Calculated properties

Cl6K3U (P21/c, No. 14)
functional: r²SCAN+U
magnitude of the U spin magnetic moment with spin-orbit coupling: 2.61 Bohr magnetons
spin contribution to the total magnetic moment with SOC: 2.90 μB per formula unit

NaMnI$_3$ (P2$_1$/m)
functional: r²SCAN+U+rVV10
magnitude of the Mn spin magnetic moment with spin-orbit coupling: 4.61 Bohr magnetons

MnCr$_2$IrO$_8$ (Cmmm)
functional: r²SCAN+U
magnitude of the Mn spin magnetic moment with spin-orbit coupling: 2.71 Bohr magnetons
magnitude of the Cr spin magnetic moment with spin-orbit coupling: 2.05 Bohr magnetons
magnitude of the Ir spin magnetic moment with spin-orbit coupling: 0.59 Bohr magnetons
magnitude of the O spin magnetic moment with spin-orbit coupling: 0.13 Bohr magnetons
spin contribution to the total magnetic moment with SOC: 6.15 μB per formula unit

Ba2CeCu2Te5 (C2/m, No. 12)
functional: r²SCAN+rVV10
magnitude of the Ce spin magnetic moment with spin-orbit coupling: 0.76 Bohr magnetons

ZrTaZn$_4$ (F-43m)
functional: r2SCAN
magnitude of the Zr spin magnetic moment with spin-orbit coupling: 0.33 Bohr magnetons
magnitude of the Ta spin magnetic moment with spin-orbit coupling: 0.62 Bohr magnetons

NaUI$_4$Br$_2$ (C2)
functional: r²SCAN+U
magnitude of the U spin magnetic moment with spin-orbit coupling: 1.29 Bohr magnetons

potassium hexachlorotantalate(IV) (Fm-3m)
functional: r²SCAN+rVV10
magnitude of the Ta spin magnetic moment with spin-orbit coupling: 0.53 Bohr magnetons
spin contribution to the total magnetic moment with SOC: 0.97 μB per formula unit

TlRuTeO$_6$ (P312)
functional: r2SCAN
magnitude of the Ru spin magnetic moment with spin-orbit coupling: 1.49 Bohr magnetons